WC run on MoNiV2 [P4/mmm], at 3 GPa finished: density of states within about 0.2 eV of the Fermi level = 1.268 states/eV per atom
r2SCAN meta-GGA run on Ru2TaTi [Pmma], (010) in-plane biaxial strain of +1.5%, no out-of-plane cell relaxation finished: density of states within about 0.2 eV of the Fermi level = 0.595 states/eV per atom, energy relative to the unstrained cell = 9.510 meV/atom, mean in-plane stress, positive in tension = 6.876 GPa
WC run on CInLu3 [Pm-3m], (110) biaxial strain, ε = +1.6% finished: density of states within about 0.2 eV of the Fermi level = 0.136 states/eV per atom, energy relative to the unstrained cell = 6.614 meV/atom, mean in-plane stress, positive in tension = 3.348 GPa
r2SCAN meta-GGA run on Rh4Y3Zr [P4/mmm], (001) biaxial strain, ε = +2% finished: density of states within about 0.2 eV of the Fermi level = 0.579 states/eV per atom, mean in-plane stress, positive in tension = 3.214 GPa
rSCAN run on BiLaLuP [R3m] finished: density of states within about 0.2 eV of the Fermi level = 0.164 states/eV per atom, mean Fermi velocity = 5.491 10⁵ m/s
r2SCAN+rVV10 run on A15 Cr3Pt [Pm-3n], at 5 GPa finished: density of states within about 0.2 eV of the Fermi level = 1.369 states/eV per atom
optB88-vdW run on In2Pb2Po2S3 [P-3m1] finished: density of states within about 0.2 eV of the Fermi level = 0.121 states/eV per atom
GGA-PBEsol run on IrRh6Cd [P4/mmm], on the lattice of IrRh6Zn (remark: doubtful: the average over energy may be far from the value at the Fermi level itself, and can even change the other way) finished: density of states within about 0.2 eV of the Fermi level = 0.998 states/eV per atom
r2SCAN meta-GGA run on GaGeRh2Y [P4/nmm] finished: density of states within about 0.2 eV of the Fermi level = 0.585 states/eV per atom, shear modulus (Hill average) = 39.05 GPa, Young's modulus (Hill average) = 107.7 GPa, elastic constant C11 = 186.1 GPa, elastic constant C12 = 124.8 GPa, elastic constant C13 = 130.5 GPa
LDA (VWN) run on BiCaCu [F-43m] finished: density of states within about 0.2 eV of the Fermi level = 0.074 states/eV per atom
GGA-PBEsol run on In3B2SbAs4 [Imm2], -2.4% uniaxial strain along [100] finished: density of states within about 0.2 eV of the Fermi level = 0.160 states/eV per atom, uniaxial stress, positive in tension = -1.932 GPa
optB86b-vdW run on Ag2Au2In [C2/c] finished: density of states within about 0.2 eV of the Fermi level = 0.314 states/eV per atom